Calculated properties

HSE predicts that rutile nickel fluoride in #136 has a computed bandgap energy of 5.93 eV. In the lab, it shows a band gap of 9.0 eV. PET-OMat-S (machine-learned potential) gives the Mn-Fe-Co-Ni compound MnFeCoNi in #25 (-0.8% biaxial strain in the (001) plane) a strain energy of 1.503 meV atom⁻¹ and a mean in-plane normal stress in the tension-positive convention of -2.982 GPa. PET-OMat-S (machine-learned potential) gives an isolated sheet of TiPBr (+3% uniaxial strain in its plane, at right angles to a shortest lattice vector, other dimensions held) a strain energy of 9.468 meV atom⁻¹ and a uniaxial stress as force per unit width (positive for tension) of 3.299 N/m. GW (G₀W₀@PBE) gives sphalerite zinc telluride (-0.75% biaxial strain in the (001) plane) a computed bandgap energy of 1.97 eV. In experiments on unstrained ZnTe (F-43m), the band gap is 2.3 eV (bulk). PET-OMat-S (machine-learned potential) gives scandium tungsten carbide (ScWC$_2$) in #194 an incompressibility of 232 GPa. GGA-PBE gives the Au-Ni compound AuNi$_2$ in #71 a net spin moment of 0.33 μB/atom. GGA-PBE predicts that yttrium scandium nitride (Y$_3$Sc$_4$N$_7$) in #12 (-1.2% biaxial strain in the (001) plane) has an a of 10.88 Å, a lattice parameter b of 3.274 Å, a lattice parameter c of 10.03 Å, a volumetric mass density of 5.089 g/cc, an average nearest-neighbor distance ⟨d$_{NN}$⟩ of 2.283 Å and a shortest Y–X distance (X in the first shell) of 2.325 Å. LDA predicts that In$_2$SbBi in #99 (-1.2% biaxial strain in the (110) plane) has a volume of 28.0 Å³ per atom. GGA-PBE predicts that HfWCN in #31 has a density of electronic states g(E) within roughly 0.2 eV on either side of the Fermi level of 0.647 states/eV per atom. PW91 predicts that the Fe-Co-Au compound Fe$_2$Co$_3$Au$_3$ in #47 (at 16 GPa) has a density of electronic states g(E) within roughly 0.2 eV on either side of the Fermi level of 0.760 states/eV per atom, a near-E$_F$ spin polarization of -62.55 % and a largest on-site spin moment of 2.912 Bohr magnetons. PET-OMat-S (machine-learned potential) predicts that TaV2NbSi4 in Pmmm (at 4 GPa) has a volume of 14.1 Å³ per atom. GGA-PBEsol gives B2 nickel monoaluminide in #221 (+0.75% biaxial strain in the (001) plane) a lowest ω$_{opt}$(Γ) (< 0 if imaginary) of 300.1 1/cm. PET-OMat-S (machine-learned potential) gives alpha-GeTe in R3m (+0.8% biaxial strain in the (11-20) plane) a strain energy of 0.623 meV atom⁻¹ and a mean in-plane normal stress in the tension-positive convention of 0.409 GPa. rigid-ion Morse (force field) gives barium tin titanium oxide (Ba$_2$SnTiO$_6$) in #225 (+1% biaxial strain in the (001) plane) a lowest ω$_{opt}$(Γ) (< 0 if imaginary) of 122.4 1/cm. GLLB-SC gives HfZrO4 in Pc a direction-averaged hole mass m$_h$ (harmonic mean) of 2.570 mₑ. SevenNet-0 (machine-learned potential) predicts that CTi$_2$O$_6$ in #21 has a modulus of rigidity (Hill average) of 22.07 GPa and a Young's modulus (Voigt–Reuss–Hill average) of 61.42 GPa.